{"compound": "monoclinic ordered Cd0.5Zn0.5Te0.75Se0.25", "space_group": "C2", "system": "hole transport", "method": "r2SCAN + SOC", "S at carrier concentration 1e+18 cm⁻³ and T = 600 K [uV/K]": 562, "S at carrier concentration 1e+19 cm⁻³ and T = 600 K [uV/K]": 367, "S at carrier concentration 1e+20 cm⁻³ and T = 600 K [uV/K]": 188, "S at carrier concentration 1e+21 cm⁻³ and T = 600 K [uV/K]": 67}